formula	case	functional	remark	result
amorphous In-Ga-Zn-O (In:Ga:Zn = 1:3:6)	Zn atom (bonded to 4 O; 3.39 Å from the defect) at an O vacancy holding one H (charge +1; as H on metal; the missing O was bonded to 1 In, 1 Ga and 2 Zn; nearest metals Zn at 1.9 Å, Zn at 2.0 Å, Ga at 2.4 Å, In at 2.4 Å and Zn at 2.9 Å)	r2SCAN meta-GGA	such values missed their lab check; a learned potential made the glass; the sign means little, as η is near 1	⁶⁷Zn C_Q 11.9 MHz; quadrupolar asymmetry parameter ηQ 0.99
amorphous In-Ga-Zn-O (In:Ga:Zn = 1:4:1)	O atom (bonded to 2 Ga and 1 Zn; 3.08 Å from the defect) at an O vacancy (charge +2; the missing O was bonded to 1 In and 2 Ga; nearest metals Ga at 2.6 Å, In at 2.6 Å, Ga at 2.8 Å, Ga at 3.0 Å and Ga at 3.2 Å)	HSE06 on r²SCAN geometries	such values missed their lab check; a learned potential made the glass	¹⁷O quadrupole coupling constant (C_Q) 4.74 MHz